Calculated properties

Mg₂RhPt in #225 by r2SCAN meta-GGA => ρph(300 K) along the best-conducting direction (r2SCAN) 3.65 μΩ-cm, r2SCAN electrical resistivity anisotropy ratio (max/min) 1, r2SCAN electron-phonon resistivity at 77 K in the Ziman approximation 0.63 μΩ-cm, phonon-limited temperature coefficient of resistivity α (r2SCAN, 300 K) 0.36 % per K, Drude relaxation time at 300 K (r2SCAN) 33.5 fs, intraband plasma energy at the r2SCAN level 6.33 eV